First-principles data

Q: What does Stillinger-Weber (force field) give for Hg₄Se₅TeZn₂ in P3m1, trigonal (+1% (101̄0) biaxial strain)?
A: The energy relative to the unstrained cell is 1.393 meV/atom and the mean in-plane stress, positive in tension is 0.820 GPa.

Q: What does PET-OMAD-S (machine-learned potential) give for β-triberyllium dinitride (biaxially strained by +2.4% in the (0001) plane, cell otherwise fixed)?
A: The energy relative to the unstrained cell is 14.11 meV/atom and the mean in-plane stress, positive in tension is 13.10 GPa.

Q: What does LDA give for As2SSe2 in R-3m (+3% biaxial strain in the (0001) plane)?
A: The energy relative to the unstrained cell is 14.80 meV/atom and the mean in-plane stress, positive in tension is 3.676 GPa.

Q: What does MACE-MPA-0 (machine-learned potential) give for CdPtW in P4/nmm, tetragonal (biaxially strained by +3% in the (001) plane, cell otherwise fixed)?
A: The energy relative to the unstrained cell is 30.12 meV/atom and the mean in-plane stress, positive in tension is 8.264 GPa.

Task: estimate the r2SCAN result for caesium bismuth bromide perovskite (biaxially strained by +3% in the (0001) plane, cell otherwise fixed).
Answer: energy relative to the unstrained cell 5.197 meV/atom and mean in-plane stress, positive in tension 0.629 GPa

Task: estimate the rev-vdW-DF2 result for In2BP3 in I-4m2 (-3.6% biaxial strain in the (001) plane).
Answer: energy relative to the unstrained cell 21.77 meV/atom and mean in-plane stress, positive in tension -4.902 GPa

Task: estimate the PBEsol result for Al₂GaP₃ in I4̄m2, tetragonal (+1% (001) biaxial strain).
Answer: energy relative to the unstrained cell 1.567 meV/atom and mean in-plane stress, positive in tension 1.263 GPa

Task: estimate the SevenNet-0 (machine-learned potential) result for HfSc₂Te₄ in Cmmm, orthorhombic (+2% (001) biaxial strain).
Answer: energy relative to the unstrained cell 4.042 meV/atom and mean in-plane stress, positive in tension 1.125 GPa

Q: What does r2SCAN+D3(BJ) give for AuLaSn in P6₃mc, hexagonal (biaxially strained by +2% in the (0001) plane, cell otherwise fixed)?
A: The energy relative to the unstrained cell is 13.35 meV/atom and the mean in-plane stress, positive in tension is 3.885 GPa.

Task: estimate the optB88-vdW result for Cd2Hg3Te5 in R3m (-3% biaxial strain in the (0001) plane, other dimensions held).
Answer: energy relative to the unstrained cell 19.32 meV/atom and mean in-plane stress, positive in tension -2.933 GPa

Task: estimate the PET-OMAD-S (machine-learned potential) result for AgAlZr₂ in P4/mmm, tetragonal (+1.5% [110] uniaxial strain).
Answer: energy relative to the unstrained cell 1.588 meV/atom and uniaxial stress, positive in tension 1.852 GPa

Task: estimate the r2SCAN result for AgAl3As2Te2 in P-4m2 (+1.6% biaxial strain in the (100) plane, other dimensions held).
Answer: energy relative to the unstrained cell 5.880 meV/atom and mean in-plane stress, positive in tension 2.131 GPa